Formula  Symmetry  System  Theory  Frequency ω at which the normalized cumulative κ_L reaches 50% [cm-1]  Frequency ω at which the normalized cumulative κ_L reaches 90% [cm-1]
K₅ScO₄ (potassium scandium oxide)  Pmmn  at 300 K  r2SCAN  45  139